formula & space group & case & functional & E$_{f}$ [eV] \\
\hline
Ga$_{3}$RuY$_{3}$Ge$_{2}$ & P31m & neutral Ga-on-Ge antisite, supercell size: 27 atoms, reference: pure elements & DFT (PBEsol) & 0.41 \\
Pt$_{2}$Ta$_{5}$Ti & P$\bar{4}$m2 & neutral H interstitial, supercell size: 32 atoms, reference: pure elements & DFT (PBEsol) & 0.18 \\
Ba2TiMoO6 & I4/mmm & neutral B interstitial, 30-atom cell, from the pure elements & DFT (r2SCAN) & 6.78 \\
Cr$_{2}$WTa & Fm$\bar{3}$m & neutral vacant Ta site, supercell size: 32 atoms, reference: pure elements & r²SCAN+rVV10 & 5.12 \\
Sc$_{3}$SiS$_{2}$ & Immm & neutral H interstitial, supercell size: 30 atoms, reference: pure elements & DFT (PBEsol) & 0.27 \\
Hg$_{2}$STe & I$\bar{4}$2d & neutral F interstitial, supercell size: 32 atoms, reference: pure elements & DFT (r2SCAN) & -1.37 \\
AlAg$_{7}$ & P$\bar{1}$ & neutral Ag self-interstitial, 24-site supercell, μ_Ag at the Ag-rich limit & DFT (r2SCAN) & 2.20 \\
Ba3Ti2InO9 & P-3m1 & neutral Ba vacancy (site 1 of 2), 30-atom cell, from the pure elements & DFT (r2SCAN) & 9.50 \\